Crystal & Space group & Case & Theory & Remark & Result \\
\hline
Ge & Fd-3m & cleavage on the (100) plane, cut between atomic planes 1.42 Å apart & r²SCAN & - & energy per unit area to pull the two half-crystals rigidly apart by 1.4 Å 2.505 J/m2; energy per unit area to pull the two half-crystals rigidly apart by 1.9 Å 2.971 J/m2; energy per unit area to pull the two half-crystals rigidly apart by 2.6 Å 3.269 J/m2; energy per unit area to pull the two half-crystals rigidly apart by 3.6 Å 3.399 J/m2; ideal work of separation (rigid, fully separated) 3.435 J/m2 \\
GeSe$_2$ glass & - & reaction Ge-Se + HF → Ge-F + H-Se of one molecule with one Ge-Se bond, attack at the Ge of one GeSe4 unit, 2.41 Å bond taken as typical, leaving Se shared by 2 Ge with a bridging angle of 103° & r2SCAN+rVV10 & barely checked against measurements; a learned potential made the glass; probably about 0.2 eV too low, to judge by coupled cluster on molecules; includes a lasting rearrangement of the glass; a higher saddle may lie on the way & barrier height ΔE‡ relative to the infinitely separated molecule and glass 0.96 eV \\
an intermediate of the gas-phase ligand exchange Ga(CH3)3 + Al(N(CH3)2)3 → Ga(N(CH3)2)(CH3)2 + Al(N(CH3)2)2(CH3) & - & singlet, with both the old and the new bonds & ωB97X-D3(BJ) & - & ΔS(298 K, 1 bar) relative to separated reactants -195.8 J/(mol K); net Hirshfeld charge on the first reactant moiety 0.03 e \\
wurtzite BeO & P6$_3$mc & Ag interstitial (Ag$_{i}$), μ$_i$ = μ$_i$(pure element) for every species & HSE & a lower state may be missing; the guest may have taken a host atom's site; not checked against measurements & defect formation energy at the valence band maximum (q = 0) 12.64 eV; defect formation energy at the valence band maximum (q = -1) 19.71 eV \\